Simulation summary

Compound & Space group & Case & Functional & Remark & net spin magnetisation per cell [Bohr magnetons] & Maximum atom-resolved spin moment [Bohr magnetons] \\
\hline
BeCu2Br4 & I-42m, No. 121 & S incorporated on the Br sublattice, 1/20 substitution & DFT-r2SCAN & - & 0.999 & 0.211 \\
tribarium silicate & I4/mcm, No. 140 & Co incorporated on the Si sublattice, 1/4 substitution & DFT-r2SCAN & - & 5 & 3.013 \\
BaH4O2Br2 & C2/c, No. 15 & neutral H vacancy (site 1 of 2), 36 atoms per supercell & DFT (LDA) & - & 1 & 0.495 \\
orthorhombic lanthanum tantalate & - & Ba incorporated on the La sublattice, 1/4 substitution & LAK & - & 1 & 0.446 \\
Sc2Ga3AlN6 & P2/m, No. 10 & neutral Ga vacancy (site 2 of 2), 24 atoms per supercell & DFT-PBEsol & doubtful: it relaxed to a cell whose proportions differ from the given one's by over 8% & 2.277 & 0.234 \\
Lu2TiSiO7 & Cm, No. 8 & N incorporated on the O sublattice (site 3 of 5), 1/21 substitution & DFT-r2SCAN & - & 1 & 0.561 \\
LiAlSi2O6 & C222, No. 21 & Hg incorporated on the Al sublattice, 1/4 substitution & DFT-PBEsol & - & 0.999 & 0.184 \\
CsRb2Au3As2 & R-3m, No. 166 & neutral As vacancy, 32 atoms per supercell & DFT-PBEsol & doubtful & 0.250 & 0.014 \\
Ga2Al5Sb7 & R3m & Pb substituting for Al (site 3 of 5), 20% Pb & DFT-r2SCAN & doubtful: the moment doesn't fit the electron count, so bands are partly filled on this k-mesh & 0.568 & 0.123 \\
cubic scandia & Ia-3, No. 206 & Sn incorporated on the Sc sublattice (site 2 of 2), 1/16 substitution & DFT-r2SCAN & - & 1 & 0.220 \\
chalcopyrite zinc tin antimonide & - & Cr incorporated on the Sn sublattice, 1/8 substitution & DFT (LDA) & doubtful: the run may have ended in a false, metastable or unconverged electronic or spin state & 0.000 & 0.000 \\
SrCaTi2O6 & I-42m, No. 121 & neutral Ti vacancy, 40 atoms per supercell & DFT-PBEsol & - & 3.997 & 0.362 \\
PdSiS3 & C2/m, No. 12 & Sb incorporated on the Pd sublattice, 1/6 substitution & TPSS & doubtful: the moment doesn't fit the electron count, so bands are partly filled on this k-mesh & 0.869 & 0.391 \\
pyrite-type zinc peroxide & - & As incorporated on the O sublattice, 1/32 substitution & DFT-r2SCAN & - & 1 & 0.116 \\
Cs2LiPO4 & Cmc2_1, No. 36 & Pt incorporated on the Li sublattice, 1/4 substitution & AM05 & - & 1 & 0.619 \\
Cs2BrClF2 & I4mm, No. 107 & neutral Br vacancy, 30 atoms per supercell & mTASK & - & 1.001 & 0.518 \\